{"formula": "ordered MgTe0.75Se0.25", "sg": "P-4m2, No. 115", "xc": "r2SCAN+rVV10", "lattice thermal conductivity along the most conductive direction at room temperature (BTE, r2SCAN) [W/m-K]": 10.68}
{"formula": "gallium orthoniobate", "sg": "C2/m, No. 12", "xc": "DFT-r2SCAN", "lattice thermal conductivity along the most conductive direction at room temperature (BTE, r2SCAN) [W/m-K]": 11.04}
{"formula": "Zn3Al2S6", "sg": "R3", "xc": "DFT-r2SCAN", "lattice thermal conductivity along the most conductive direction at room temperature (BTE, r2SCAN) [W/m-K]": 11.55}
{"formula": "Ga4TiO8", "sg": "C2/m, No. 12", "xc": "DFT-r2SCAN", "lattice thermal conductivity along the most conductive direction at room temperature (BTE, r2SCAN) [W/m-K]": 16.97}
{"formula": "alpha-Mg2V2O7", "sg": "P21/c", "xc": "DFT-r2SCAN", "lattice thermal conductivity along the most conductive direction at room temperature (BTE, r2SCAN) [W/m-K]": 7.37}
{"formula": "ordered Cd0.5Zn0.5Te0.5S0.5", "sg": "R3m, No. 160", "xc": "DFT-r2SCAN", "lattice thermal conductivity along the most conductive direction at room temperature (BTE, r2SCAN) [W/m-K]": 2.47}
{"formula": "eitelite Na2Mg(CO3)2", "xc": "DFT-r2SCAN", "lattice thermal conductivity along the most conductive direction at room temperature (BTE, r2SCAN) [W/m-K]": 3.51}
{"formula": "Cu2ZnSiSe2S2", "sg": "C2, No. 5", "xc": "DFT-r2SCAN", "lattice thermal conductivity along the most conductive direction at room temperature (BTE, r2SCAN) [W/m-K]": 5.86}
{"formula": "Sc3AlO6", "sg": "R-3, No. 148", "xc": "DFT-r2SCAN", "lattice thermal conductivity along the most conductive direction at room temperature (BTE, r2SCAN) [W/m-K]": 17.97}
{"formula": "wurtzite gallium(III) phosphide", "sg": "P63mc, No. 186", "case": "temperature: 300, grain: 1", "xc": "DFT-r2SCAN", "lattice thermal conductivity along the most conductive direction at room temperature (BTE, r2SCAN) [W/m-K]": 111.39, "mean κ_lat at room temperature with no phonon–isotope scattering (r2SCAN phonon BTE) [W/m-K]": 120.03, "four-phonon scattering fraction for heat-carrying modes at room temperature from the Boltzmann transport equation with r2SCAN [%]": 18.9, "thermal-conductivity-weighted median phonon mean free path at room temperature from r2SCAN BTE calculations [nm]": 1080.8, "lattice contribution to the thermal conductivity along a at room temperature (Boltzmann transport, r2SCAN functional) [W/m-K]": 111.39, "κ_L along b at room temperature (r2SCAN, phonon BTE) [W/m-K]": 111.39, "expt.": "GaP (F-43m): thermal conductivity 0.77 W/(cm K) (300 K, n-type)"}
{"formula": "ordered Hg0.5Zn0.5Te", "sg": "I-42d, No. 122", "xc": "r2SCAN+rVV10", "lattice thermal conductivity along the most conductive direction at room temperature (BTE, r2SCAN) [W/m-K]": 1.09}
{"formula": "AgIn5Te8", "sg": "P-42m, No. 111", "xc": "r2SCAN+rVV10", "lattice thermal conductivity along the most conductive direction at room temperature (BTE, r2SCAN) [W/m-K]": 2.20}
{"formula": "Ba3Ga2N4", "sg": "Pnna, No. 52", "xc": "DFT-r2SCAN", "lattice thermal conductivity along the most conductive direction at room temperature (BTE, r2SCAN) [W/m-K]": 3.10}
{"formula": "ordered Mg0.5Hg0.25Cd0.25Se", "sg": "I-42m, No. 121", "xc": "DFT-r2SCAN", "lattice thermal conductivity along the most conductive direction at room temperature (BTE, r2SCAN) [W/m-K]": 2.53}
{"formula": "orthorhombic calcium titanium oxide", "xc": "DFT-r2SCAN", "lattice thermal conductivity along the most conductive direction at room temperature (BTE, r2SCAN) [W/m-K]": 3.38}
{"formula": "In2Te2S", "sg": "Imm2, No. 44", "xc": "r2SCAN+rVV10", "lattice thermal conductivity along the most conductive direction at room temperature (BTE, r2SCAN) [W/m-K]": 4.41}
{"formula": "AcSiSe3", "sg": "P21/c, No. 14", "xc": "DFT-r2SCAN", "lattice thermal conductivity along the most conductive direction at room temperature (BTE, r2SCAN) [W/m-K]": 1.47}
{"formula": "AgCdGaTe3", "sg": "I-42d, No. 122", "case": "temperature: 300", "xc": "r2SCAN+rVV10", "lattice thermal conductivity along the most conductive direction at room temperature (BTE, r2SCAN) [W/m-K]": 1.63, "mean κ_lat at room temperature with no phonon–isotope scattering (r2SCAN phonon BTE) [W/m-K]": 1.56, "four-phonon scattering fraction for heat-carrying modes at room temperature from the Boltzmann transport equation with r2SCAN [%]": 21.6, "thermal-conductivity-weighted median phonon mean free path at room temperature from r2SCAN BTE calculations [nm]": 101.7, "lattice contribution to the thermal conductivity along a at room temperature (Boltzmann transport, r2SCAN functional) [W/m-K]": 1.63, "κ_L along b at room temperature (r2SCAN, phonon BTE) [W/m-K]": 1.63}
{"formula": "Na4CuO3", "sg": "Cc, No. 9", "case": "temperature: 300", "xc": "DFT-r2SCAN", "remark": "without scattering by spins", "lattice thermal conductivity along the most conductive direction at room temperature (BTE, r2SCAN) [W/m-K]": 1.24, "mean κ_lat at room temperature with no phonon–isotope scattering (r2SCAN phonon BTE) [W/m-K]": 1.15, "lattice contribution to the thermal conductivity along a at room temperature (Boltzmann transport, r2SCAN functional) [W/m-K]": 1.05, "κ_L along b at room temperature (r2SCAN, phonon BTE) [W/m-K]": 1.15, "c-axis lattice thermal conductivity at room temperature from the Boltzmann transport equation with r2SCAN [W/m-K]": 1.20}
{"formula": "tetragonal zircon bismuth orthovanadate", "xc": "DFT-r2SCAN", "lattice thermal conductivity along the most conductive direction at room temperature (BTE, r2SCAN) [W/m-K]": 2.53}
{"formula": "AgMg2InS4", "sg": "Pmn21, No. 31", "case": "temperature: 300", "xc": "r2SCAN+rVV10", "lattice thermal conductivity along the most conductive direction at room temperature (BTE, r2SCAN) [W/m-K]": 2.78, "mean κ_lat at room temperature with no phonon–isotope scattering (r2SCAN phonon BTE) [W/m-K]": 2.28, "four-phonon scattering fraction for heat-carrying modes at room temperature from the Boltzmann transport equation with r2SCAN [%]": 22.3, "thermal-conductivity-weighted median phonon mean free path at room temperature from r2SCAN BTE calculations [nm]": 53.0, "lattice contribution to the thermal conductivity along a at room temperature (Boltzmann transport, r2SCAN functional) [W/m-K]": 2.78, "κ_L along b at room temperature (r2SCAN, phonon BTE) [W/m-K]": 1.85}
{"formula": "ZnAlAsS", "sg": "R3m, No. 160", "xc": "DFT-r2SCAN", "lattice thermal conductivity along the most conductive direction at room temperature (BTE, r2SCAN) [W/m-K]": 17.58, "lattice thermal conductivity enhancement on isotopic purification at room temperature (r2SCAN) [%]": 3.16}
{"formula": "BeAl2SiN4", "sg": "I-42m, No. 121", "xc": "DFT-r2SCAN", "lattice thermal conductivity along the most conductive direction at room temperature (BTE, r2SCAN) [W/m-K]": 118.41, "lattice thermal conductivity enhancement on isotopic purification at room temperature (r2SCAN) [%]": 1.05}
{"formula": "YMoN2", "sg": "P-1, No. 2", "case": "temperature: 300", "xc": "DFT-r2SCAN", "lattice thermal conductivity along the most conductive direction at room temperature (BTE, r2SCAN) [W/m-K]": 18.99, "mean κ_lat at room temperature with no phonon–isotope scattering (r2SCAN phonon BTE) [W/m-K]": 17.47, "four-phonon scattering fraction for heat-carrying modes at room temperature from the Boltzmann transport equation with r2SCAN [%]": 3.0, "thermal-conductivity-weighted median phonon mean free path at room temperature from r2SCAN BTE calculations [nm]": 70.8, "lattice contribution to the thermal conductivity along a at room temperature (Boltzmann transport, r2SCAN functional) [W/m-K]": 18.82, "κ_L along b at room temperature (r2SCAN, phonon BTE) [W/m-K]": 16.14}
{"formula": "Lu2O2(O2)", "sg": "C2/m", "xc": "DFT-r2SCAN", "lattice thermal conductivity along the most conductive direction at room temperature (BTE, r2SCAN) [W/m-K]": 22.57}
{"formula": "CaY2O4", "sg": "Fd-3m, No. 227", "xc": "DFT-r2SCAN", "lattice thermal conductivity along the most conductive direction at room temperature (BTE, r2SCAN) [W/m-K]": 16.72, "lattice thermal conductivity enhancement on isotopic purification at room temperature (r2SCAN) [%]": 0.22}
{"formula": "BiGeTe3", "sg": "P-31m, No. 162", "xc": "r2SCAN+rVV10", "lattice thermal conductivity along the most conductive direction at room temperature (BTE, r2SCAN) [W/m-K]": 2.53}
{"formula": "Rh2O3(II)-type aluminium oxide", "xc": "r2SCAN+rVV10", "lattice thermal conductivity along the most conductive direction at room temperature (BTE, r2SCAN) [W/m-K]": 25.01, "isotope effect P = κ_pure/κ_nat − 1 on the lattice thermal conductivity at room temperature in vdW-corrected r2SCAN [%]": 0.23}
{"formula": "InSiSe3", "sg": "P-31m, No. 162", "xc": "r2SCAN+rVV10", "lattice thermal conductivity along the most conductive direction at room temperature (BTE, r2SCAN) [W/m-K]": 4.26}
{"formula": "Ba8In8O19", "sg": "Cm", "xc": "DFT-r2SCAN", "lattice thermal conductivity along the most conductive direction at room temperature (BTE, r2SCAN) [W/m-K]": 2.17}
{"formula": "chalcopyrite MgSiAs2", "sg": "I-42d", "xc": "r2SCAN+rVV10", "lattice thermal conductivity along the most conductive direction at room temperature (BTE, r2SCAN) [W/m-K]": 19.88}
{"formula": "La2GeCl2", "sg": "R-3m", "case": "temperature: 300", "xc": "r2SCAN+rVV10", "lattice thermal conductivity along the most conductive direction at room temperature (BTE, r2SCAN) [W/m-K]": 6.72, "mean κ_lat at room temperature with no phonon–isotope scattering (r2SCAN phonon BTE) [W/m-K]": 4.83, "four-phonon scattering fraction for heat-carrying modes at room temperature from the Boltzmann transport equation with r2SCAN [%]": 7.7, "thermal-conductivity-weighted median phonon mean free path at room temperature from r2SCAN BTE calculations [nm]": 30.0, "lattice contribution to the thermal conductivity along a at room temperature (Boltzmann transport, r2SCAN functional) [W/m-K]": 6.72, "κ_L along b at room temperature (r2SCAN, phonon BTE) [W/m-K]": 6.72}